Calculated properties

diamond cubic silicon [Fd-3m, #227], point defect Mn<sub>i</sub>, charge +2, spin 5/2, about Td symmetry, nucleus: Si with 4 Si at 2.35 to 2.43 Å and 1 Mn at 2.48 Å, 2.48 Å from the atom with the most spin, mean of 4 alike; DD-PBE0 on HSE06 geometries; N↑ − N↓ in the atom's Voronoi cell 0.077 electrons